Calculated properties

SevenNet-l3i5+D3(BJ) (machine-learned potential) run on Hf2TeSH2Br2 (Pm, #6) finished: shear modulus (Hill average) = 27.27 GPa, Young's modulus (Hill average) = 71.48 GPa, Poisson's ratio (Hill average) = 0.311
PET-OMAD-S (machine-learned potential) run on GePb11 (P31m, #157) finished: energy of formation = 0.26 eV/atom
WC run on silver technetium fluoride Ag2TcF6 (P-3m1, #164), at the lattice parameters of Na2TcF6 (remark: doubtful: the average over energy may be far from the value at the Fermi level itself, and can even change the other way) finished: density of states within about 0.2 eV of the Fermi level = 1.602 states/eV per atom
MACE-MPA-0 (machine-learned potential) run on intermetallic LaCoSn (P4/nmm, #129) finished: shear modulus (Hill average) = 24.88 GPa, Young's modulus (Hill average) = 64.85 GPa, elastic constant C11 = 99.58 GPa, elastic constant C12 = 36.51 GPa, elastic constant C13 = 32.10 GPa, elastic constant C33 = 94.18 GPa
GGA-PBEsol run on intermetallic Pt2CoNiAl6 (Pm, #6), +4.5% biaxial strain in (001), no Poisson relaxation finished: density of states within about 0.2 eV of the Fermi level = 0.340 states/eV per atom, energy relative to the unstrained cell = 60.18 meV/atom, mean in-plane stress, positive in tension = 13.17 GPa
LDA run on intermetallic V2Au (C2/m, #12) finished: calculated band gap = 0.00 eV
MACE-MPA-0 (machine-learned potential) run on Sc2TaNbN4O2 (Pm, #6) finished: volume = 12.3 Å³/atom
SCAN run on lead mercury sulfide PbHg4S5 (I4/mmm, #139) finished: density of states within about 0.2 eV of the Fermi level = 0.289 states/eV per atom
LDA (VWN) run on MnIrCoPb (F-43m) finished: density of states within about 0.2 eV of the Fermi level = 0.334 states/eV per atom, mean Fermi velocity = 5.413 10⁵ m/s, spin polarisation near the Fermi level = 69.96 %, largest spin moment on one atom = 3.434 μB
PET-MAD-S 1.6 (machine-learned potential) run on intermetallic TiPd (P4/nmm, #129) finished: bulk modulus = 132 GPa
TPSS run on molybdenum diphosphide (MoP2) (Cmc21, #36) finished: density of states within about 0.2 eV of the Fermi level = 0.171 states/eV per atom
HSE run on Al5P2As3 (I-4m2, #119), at 4 gigapascals finished: volume = 20.9 Å³/atom
PBEsol+U run on manganese technetium fluoride MnTcF6 (Fm-3m, #225), magnetic ordering: ferromagnetic finished: net moment = 0.25 μB/atom
BEEF-vdW run on intermetallic Ni2Al (I4/mcm, #140) finished: calculated band gap = 0.00 eV
HSE06+D3 run on fcc argon (Fm-3m, #225), at 6 gigapascals finished: calculated smallest direct gap = 11.08 eV; vs lab value: Ar (fcc, Fm-3m) at ambient pressure: band gap 14.2 eV
HSE run on MgHg2STe2 (Cm) finished: calculated band gap = 0.85 eV
vdW-DF-cx run on aluminum germanide Al6Ge5 (R-3c, #167) finished: mean electron mass = 0.20 m_e
HSE run on intermetallic CrPt2In (P4/mmm, #123) finished: largest spin moment on one atom = 3.962 μB
r2SCAN-L run on ZrAl3-type Pd3In (I4/mmm) finished: calculated band gap = 0.00 eV
PBEsol+DMFT run on intermetallic CoPt4Ni3 (I4/mmm, #139) finished: largest lasting moment of a d shell in the paramagnet = 1.394 μB, largest instantaneous moment of a d shell = 1.842 μB, mass enhancement of the quasiparticles = 2.042
GFN1-xTB (tight binding) run on B1 indium mononitride, under biaxial strain of -1.6% in the (001) plane finished: lowest optical phonon at the zone centre (negative if imaginary) = 230.8 cm⁻¹
PET-OMat-S (machine-learned potential) run on intermetallic Nb6Mg3Ag (Amm2, #38) finished: bulk modulus = 91 GPa
r²SCAN run on lutetium bismuth selenide Lu5BiSe4 (Immm, #71), at the lattice parameters of Sc5BiSe4 finished: mean distance to the nearest neighbour = 2.743 Å, mean distance from the Lu site to its 6 nearest neighbours = 2.792 Å
WC run on Mg3Hg2STe4 (R3m, #160), uniaxial strain ∥ [1-100]: +1% finished: volume = 32.2 Å³/atom